First-principles data

Crystal	Symmetry	System	Theory	Remark	Result
Sc6PdSi2	P-62m	-	MS1	-	electronic density of states near the Fermi level (within about 0.2 eV) 1.421 states/eV per atom
TaWMo3(0 1 0)	Cm	t_film = 8.9 Å	DFT (r2SCAN)	-	E_surf 3.08 J m⁻²
Ra2Mg2SbPH2	Pm	-	PET-MAD-S 1.6 (machine-learned potential)	-	mixing energy relative to RaMgPH and RaMgSbH in the P3m1 structure 6.197 meV atom⁻¹
In6N2PAs3	P1	C_{As} center (site 2 of 3), 1/6 substitution	hybrid DFT (HSE06)	-	calculated energy gap between occupied and unoccupied states 0.000 eV
MoZnInF6	P312	-	HSE12s	-	calculated energy band gap 4.02 eV
CrFe4Rh	F-43m	Ni_{Rh} center, 1/4 substitution	DFT (r2SCAN)	-	electronic density of states near the Fermi level (within about 0.4 eV) 0.903 states/eV per atom; degree of spin polarisation around E_F 27.32 %; total spin magnetic moment of the cell 62.02 μB; maximum spin magnetic moment on a single atom 3.319 μB
TiNb2Mo3	P4/mmm	Hf_{Nb} center, 1/8 substitution	DFT (r2SCAN)	-	energy of substitution 0.46 eV
Mo12PtAg2Al	P2/m	-	r2SCAN+rVV10	-	electronic density of states near the Fermi level (within about 0.4 eV) 0.723 states/eV per atom
Cr2Rh3Pt4(0 0 1)	C2/m	t_film = 7.6 Å	DFT (PBEsol)	not the ground state	electronic density of states near the Fermi level (within about 0.2 eV) 1.629 states/eV per atom; degree of spin polarisation around E_F 18.02 %; maximum spin magnetic moment on a single atom 2.023 μB
RaBe2P2(1 0 0)	I4/mmm	t_film = 11.3 Å	hybrid DFT (HSE06)	-	average nearest-neighbor distance 2.388 Å; distance between the top and bottom atomic planes of the slab 9.614 Å; minimum nearest-neighbour distance 2.114 Å
SrCa2In2Ge(0 1 0)	Cmcm	t_film = 11.7 Å	hybrid DFT (HSE06)	-	work function φ 2.77 eV
Ca2Pd3Au	R-3m	neutral C_{i} center, 24-atom cell, μ_i = μ_i(pure element)	hybrid DFT (HSE06)	doubtful: it includes the strain energy of another functional's geometry	E_f 2.55 eV